{"formula": "SiP2Se6", "sg": "R3", "xc": "r²SCAN+rVV10", "electron density-of-states effective mass [m0]": 0.26, "effective DOS N_c (T = 300 K) [per cm³]": 3.3e+18, "gap to the next-higher conduction band [eV]": 1.57, "effective mass of a hole (m*_h) [m0]": 1.8, "hole DOS effective mass [m0]": 7.0, "N_v at 300 K [per cm³]": 4.6e+20}
{"formula": "CuMgPtO4", "sg": "No. 74", "xc": "hybrid DFT (HSE06)", "highest Cu on-site moment magnitude within atom-centered spheres [Bohr magnetons]": 0.74, "highest O on-site moment magnitude within atom-centered spheres [Bohr magnetons]": 0.13}
{"formula": "Tl4Tb3YS8", "sg": "No. 166", "xc": "r²SCAN+rVV10 shifted to the HSE06 gap", "real part of the refractive index at 589 nm with the electric field perpendicular to c": 2.72, "refractive index along the c axis at 589 nm": 2.82}
{"formula": "KSrFeBr5", "sg": "No. 15", "xc": "r²SCAN+U+rVV10 shifted to the HSE06 gap", "refractive index in the long-wavelength limit": 1.71, "high-frequency relative permittivity": 2.92, "589 nm refractive index": 1.74, "long-wavelength birefringence": 0.014, "Δn(589 nm)": 0.016, "V-number": 30}
{"formula": "Cs3AgCo2Cl8", "sg": "No. 164", "xc": "hybrid DFT (HSE06)", "calculated minimum direct energy gap [eV]": 4.11}
{"formula": "Pm6TeO12", "sg": "R-3", "xc": "hybrid DFT (HSE06)", "remark": "4f levels left out", "calculated minimum direct energy gap [eV]": 4.56, "calculated band gap in the presence of spin-orbit coupling [eV]": 4.37, "calculated minimum direct band gap with spin-orbit coupling [eV]": 4.55}
{"formula": "ScPtCuAu", "sg": "No. 119", "xc": "DFT (r2SCAN)", "scandium 3d density of states at the Fermi energy per eV per scandium atom": 0.64, "platinum 5d density of states at the Fermi energy per eV per platinum atom": 0.12, "copper 3d density of states at the Fermi energy per eV per copper atom": 0.070, "gold 5d density of states at the Fermi energy per eV per gold atom": 0.044}
{"formula": "AuSe6Cl2", "sg": "No. 2", "xc": "r²SCAN+rVV10", "energy above the hull (EAH) [meV/atom]": 46, "cohesion energy [eV atom⁻¹]": 2.66, "volumetric mass density [g/cm^3]": 5.20, "formation energy with SOC [eV atom⁻¹]": -0.142}